crystal; space group; system; functional; density of states N(E) averaged over approximately EF ± 0.4 eV [states/eV per atom]
6R-CaSi2; R-3m, No. 166; -; DFT-r2SCAN; 0.147
TaSnPtS6; -; neutral S vacancy (next to 1 Ta) in a sheet, 27-atom cell; DFT-r2SCAN; 0.312